Formula, Symmetry, Theory, Result
CdHg2MgTe4, "I-42m, No. 121", r2SCAN+rVV10, magnesium phonon band centre 228 cm⁻¹; mercury phonon band centre 58 cm⁻¹; cadmium phonon band centre 94 cm⁻¹; tellurium phonon band centre 105 cm⁻¹
GeRuS, "Pmn21, No. 31", r2SCAN meta-GGA, germanium phonon band centre 194 cm⁻¹; ruthenium phonon band centre 209 cm⁻¹; sulfur phonon band centre 328 cm⁻¹
Li8PtO6, R-3, r2SCAN meta-GGA, lithium phonon band centre 449 cm⁻¹; platinum phonon band centre 190 cm⁻¹; oxygen phonon band centre 422 cm⁻¹
FeLa2SbO7, "Imma, No. 74", r2SCAN+U, lanthanum phonon band centre 136 cm⁻¹; iron phonon band centre 218 cm⁻¹; antimony phonon band centre 237 cm⁻¹; oxygen phonon band centre 406 cm⁻¹
TaHfO3N, "P21, No. 4", r2SCAN meta-GGA, hafnium phonon band centre 168 cm⁻¹; tantalum phonon band centre 184 cm⁻¹; oxygen phonon band centre 478 cm⁻¹; nitrogen phonon band centre 578 cm⁻¹
Na4Mn2O5, Fddd, r2SCAN+U, sodium phonon band centre 228 cm⁻¹; manganese phonon band centre 285 cm⁻¹; oxygen phonon band centre 406 cm⁻¹
BiRh3O6, Cmmm, r2SCAN meta-GGA, bismuth phonon band centre 101 cm⁻¹; rhodium phonon band centre 240 cm⁻¹; oxygen phonon band centre 478 cm⁻¹
SnCu2SeS2, "Cmc21, No. 36", r2SCAN meta-GGA, ⟨ω_ph⟩ 170 cm⁻¹; Debye characteristic temperature from the first moment of the phonon spectrum 325 K; largest frequency gap in the phonon band structure 43 cm⁻¹; zero-point vibrational energy 31.6 meV per atom; c_v at 298 K 0.359 J/g·K
CdGeO3 perovskite, "Pnma, No. 62", r2SCAN meta-GGA, cadmium phonon band centre 139 cm⁻¹; germanium phonon band centre 264 cm⁻¹; oxygen phonon band centre 442 cm⁻¹
Ni4Fe3, "Immm, No. 71", r2SCAN meta-GGA, iron phonon band centre 209 cm⁻¹; nickel phonon band centre 199 cm⁻¹
RbZnSO4Cl, "P21/c, No. 14", r2SCAN meta-GGA, rubidium phonon band centre 71 cm⁻¹; zinc phonon band centre 176 cm⁻¹; sulfur phonon band centre 681 cm⁻¹; chlorine phonon band centre 151 cm⁻¹; oxygen phonon band centre 504 cm⁻¹
AlB2-type YB2, -, r2SCAN meta-GGA, yttrium phonon band centre 187 cm⁻¹; boron phonon band centre 513 cm⁻¹
Ag3NSeO3, "R3c, No. 161", r2SCAN meta-GGA, silver phonon band centre 89 cm⁻¹; nitrogen phonon band centre 523 cm⁻¹; selenium phonon band centre 307 cm⁻¹; oxygen phonon band centre 408 cm⁻¹
NbNaO3, "R3c, No. 161", r2SCAN meta-GGA, sodium phonon band centre 181 cm⁻¹; niobium phonon band centre 256 cm⁻¹; oxygen phonon band centre 416 cm⁻¹
Mg2AlTaN4, Pmn21, r2SCAN meta-GGA, magnesium phonon band centre 329 cm⁻¹; aluminum phonon band centre 408 cm⁻¹; tantalum phonon band centre 188 cm⁻¹; nitrogen phonon band centre 569 cm⁻¹
BaCaO2, Pnma, r2SCAN meta-GGA, barium phonon band centre 101 cm⁻¹; calcium phonon band centre 243 cm⁻¹; oxygen phonon band centre 300 cm⁻¹